DFT results

Rh2CuAl4 (P4/mmm)
functional: PET-MAD-S 1.6 (machine-learned potential)
formation enthalpy: -0.71 eV atom⁻¹

Pb₄HgS₂Se₃ (R3m)
functional: GGA-PBEsol
formation enthalpy: -0.28 eV atom⁻¹

HfPtPd2 (P4/mmm)
functional: BEEF-vdW
formation enthalpy: -0.92 eV atom⁻¹

yttrium aluminum hafnium nitride (YAlHfN₂) (C2/m)
functional: PET-OMAD-S (machine-learned potential)
remark: doubtful: it includes the strain energy of another functional's geometry
formation enthalpy: -1.37 eV atom⁻¹

strontium calcium zinc sulfide (SrCaZnS₃) (C2/c)
functional: rev-vdW-DF2
remark: doubtful: it includes the strain energy of another functional's geometry
formation enthalpy: -1.65 eV atom⁻¹

Sr₂ZrO₃F₂ (P4/nmm)
functional: GGA-PBEsol
formation enthalpy: -3.49 eV atom⁻¹

KRbS (P42/mmc)
functional: LDA
remark: doubtful: it includes the strain energy of another functional's geometry
formation enthalpy: -1.13 eV atom⁻¹

magnesium scandium nitride (Mg₂Sc₆N) (Fm3̄m)
functional: GGA-PBEsol
formation enthalpy: -0.47 eV atom⁻¹